[r²SCAN] ZrRhBi (space group F-43m): hole mass (harmonic mean over directions) = 0.340 m_e
[r2SCAN+D3(BJ)] In2Ga2SSe3 (space group R3m): hole mass (harmonic mean over directions) = 0.291 m_e
[GGA-PBEsol] Mg5STe4 (space group I-4m2): hole mass (harmonic mean over directions) = 0.458 m_e, shear modulus (Hill average) = 12.16 GPa, Young's modulus (Hill average) = 33.05 GPa, elastic constant C11 = 61.25 GPa, elastic constant C12 = 26.16 GPa
[r²SCAN] Ca2MgTe3 (space group P-3m1): hole mass (harmonic mean over directions) = 0.377 m_e
[SOGGA] PbFCl-type LaSeF (space group P4/nmm): hole mass (harmonic mean over directions) = 0.442 m_e
[TASK] In3BP3Sb (space group Amm2): hole mass (harmonic mean over directions) = 0.146 m_e
[GGA-PBEsol] Zn2OS (space group I-42d): hole mass (harmonic mean over directions) = 0.423 m_e, shear modulus (Hill average) = 36.78 GPa, Young's modulus (Hill average) = 98.95 GPa, elastic constant C11 = 131.7 GPa, elastic constant C12 = 91.67 GPa, elastic constant C13 = 93.82 GPa
[r²SCAN] Li2CdI4 (space group P-42m): hole mass (harmonic mean over directions) = 0.918 m_e
[r²SCAN] Zn2SiO4 (space group I-42m): hole mass (harmonic mean over directions) = 1.768 m_e
[MGGAC] Mg2Pb2SSe3 (space group P3m1): hole mass (harmonic mean over directions) = 0.629 m_e
[rVV10] Sr2ZnI6 (space group C2/m): hole mass (harmonic mean over directions) = 1.307 m_e, shear modulus (Hill average) = 10.99 GPa, Young's modulus (Hill average) = 28.37 GPa, Poisson's ratio (Hill average) = 0.291
[rSCAN] Ca2AuP (space group Fm-3m): hole mass (harmonic mean over directions) = 0.104 m_e
[DFT-LDA] Rb2SnCl2Br4 (space group C2/m) (remark: doubtful): hole mass (harmonic mean over directions) = 1.120 m_e
[r2SCAN+D3(BJ)] Al5As4Sb (space group Imm2): hole mass (harmonic mean over directions) = 0.341 m_e
[vdW-DF-cx] KBrCl2 (space group R-3m): hole mass (harmonic mean over directions) = 1.753 m_e, shear modulus (Hill average) = 5.68 GPa, Young's modulus (Hill average) = 14.99 GPa, elastic constant C11 = 20.97 GPa, elastic constant C12 = 12.28 GPa
[r²SCAN] BaHfSe3 (space group R-3c): hole mass (harmonic mean over directions) = 0.257 m_e
[SCAN+rVV10] MgSiO3 (space group C2/m): hole mass (harmonic mean over directions) = 2.566 m_e
[r²SCAN] CaSn2Te3 (space group Immm): hole mass (harmonic mean over directions) = 0.128 m_e
[HISS] BaSrCa2Zn2Te6 (space group Amm2): hole mass (harmonic mean over directions) = 0.398 m_e, highest zone-centre vibration of the computed cell = 203.4 cm⁻¹, energy of mixing from BaCaZnTe3 and SrCaZnTe3 in the Cmcm structure = 2.310 meV/atom
[GGA-PBEsol] BeCu2Br4 (space group I-42m): hole mass (harmonic mean over directions) = 1.038 m_e, shear modulus (Hill average) = 13.49 GPa, Young's modulus (Hill average) = 35.13 GPa, elastic constant C11 = 40.10 GPa, elastic constant C12 = 18.85 GPa
[r²SCAN] PbB2HfSe6 (space group R-3) (remark: doubtful): hole mass (harmonic mean over directions) = 0.544 m_e
[DFT-LDA] K2AuCuSe2 (space group C2/m): hole mass (harmonic mean over directions) = 0.322 m_e
[vdW-DF] Na2LiRhCl6 (space group R3) (remark: doubtful): hole mass (harmonic mean over directions) = 4.180 m_e
[GGA-PBEsol] HfZr2S3Se3 (space group P3m1): hole mass (harmonic mean over directions) = 0.290 m_e
[r2SCAN+rVV10] MgGa2SnO6 (space group P-3m1): hole mass (harmonic mean over directions) = 1.275 m_e
[GGA-PBEsol] AgScSnO4 (space group I-4) (remark: doubtful): hole mass (harmonic mean over directions) = 4.354 m_e
[mBJ] RbK2InCl4 (space group P2/m) (remark: doubtful): hole mass (harmonic mean over directions) = 4.591 m_e
[r2SCAN+D3(BJ)-ATM] Y3Sc2Al2N7 (space group R-3m): hole mass (harmonic mean over directions) = 0.472 m_e
[OFR2] MgCdO2 (space group C2/c) (remark: doubtful): hole mass (harmonic mean over directions) = 1.590 m_e
[M11-L] SiGeS4 (space group I41/a): hole mass (harmonic mean over directions) = 1.021 m_e
[WC] Ag2ZnCl4 (space group I-4): hole mass (harmonic mean over directions) = 2.352 m_e
[MS-B86bl] LiVTe2 (space group P63/mmc): hole mass (harmonic mean over directions) = 1.589 m_e